r2SCAN+rVV10 gives Y4MgTe5 (I4/m) a permittivity at 633 nm (ε1) of -0.98 and a permittivity at 633 nm (ε2) of 3.2.

DFT (r2SCAN) predicts that Ba2Zn3Sb2O2 (I4/mmm) has a permittivity at 633 nm (ε1) of 13 and a permittivity at 633 nm (ε2) of 2.3.

r2SCAN+rVV10 gives La4SiSbS2 (P2/m, #10) a permittivity at 633 nm (ε1) of 5.5 and a permittivity at 633 nm (ε2) of 6.4.

r2SCAN+rVV10 predicts that La3Bi7 (Cmmm, #65) has a permittivity at 633 nm (ε1) of -4.9 and a permittivity at 633 nm (ε2) of 22.

DFT (r2SCAN) gives LaMgAgGa (F-43m) a permittivity at 633 nm (ε1) of -8.6 and a permittivity at 633 nm (ε2) of 22.

DFT (r2SCAN) predicts that La5CoAl2 (Pbam, #55) has a permittivity at 633 nm (ε1) of -2.4 and a permittivity at 633 nm (ε2) of 21.

DFT (r2SCAN) predicts that LaY2Ni3In3 (Amm2, #38) has a permittivity at 633 nm (ε1) of -0.37 and a permittivity at 633 nm (ε2) of 23.

DFT (r2SCAN) gives BaNiSi2 (R-3m, #166) a permittivity at 633 nm (ε1) of 3.5 and a permittivity at 633 nm (ε2) of 8.5.

DFT (r2SCAN) gives Zr6IrPt (I4/mmm, #139) a permittivity at 633 nm (ε1) of -12 and a permittivity at 633 nm (ε2) of 26.

DFT (r2SCAN) gives Ca2Al3Si (R-3m) a permittivity at 633 nm (ε1) of -6.2 and a permittivity at 633 nm (ε2) of 22.

DFT (r2SCAN) predicts that BaPd3In2 (Cmcm) has a permittivity at 633 nm (ε1) of -7.0 and a permittivity at 633 nm (ε2) of 14.

DFT (r2SCAN) gives Sr2Ir2O7 (Fd-3m) a permittivity at 633 nm (ε1) of 0.24 and a permittivity at 633 nm (ε2) of 0.79.

r2SCAN+rVV10 predicts that Ni3PtSe8 (R-3m) has a permittivity at 633 nm (ε1) of 4.6 and a permittivity at 633 nm (ε2) of 21.

DFT (r2SCAN) gives Sc5SnS4 (I4/m, #87) a permittivity at 633 nm (ε1) of 4.2 and a permittivity at 633 nm (ε2) of 9.7.

DFT (r2SCAN) predicts that La2Pd3Ge3 (Pmmn, #59) has a permittivity at 633 nm (ε1) of 0.23 and a permittivity at 633 nm (ε2) of 10.

DFT (r2SCAN) gives B2 SmZn a permittivity at 633 nm (ε1) of -1.5 and a permittivity at 633 nm (ε2) of 21.

DFT (r2SCAN) gives TaMnFe4 (F-43m, #216) a permittivity at 633 nm (ε1) of 1.2 and a permittivity at 633 nm (ε2) of 33.

DFT (r2SCAN) predicts that MgAg2Ga3 (Pmc21, #26) has a permittivity at 633 nm (ε1) of -25 and a permittivity at 633 nm (ε2) of 27.

DFT (r2SCAN) gives Sc4CuAl12 (Im-3m, #229) a permittivity at 633 nm (ε1) of -1.2 and a permittivity at 633 nm (ε2) of 31.

DFT (r2SCAN) predicts that Cu3Zn (Pmmn, #59) has a permittivity at 633 nm (ε1) of -20 and a permittivity at 633 nm (ε2) of 7.6.

DFT (r2SCAN) gives CeTiGe (P4/nmm, #129) a permittivity at 633 nm (ε1) of 7.6 and a permittivity at 633 nm (ε2) of 19.

DFT (r2SCAN) gives V11Rh (Immm, #71) a permittivity at 633 nm (ε1) of -2.6 and a permittivity at 633 nm (ε2) of 26.

DFT (r2SCAN) gives L12 MnZn3 (Pm-3m, #221) a permittivity at 633 nm (ε1) of -2.2 and a permittivity at 633 nm (ε2) of 29.

DFT (r2SCAN) predicts that Y4BiSeS2 (P2/m) has a permittivity at 633 nm (ε1) of 0.35 and a permittivity at 633 nm (ε2) of 8.1.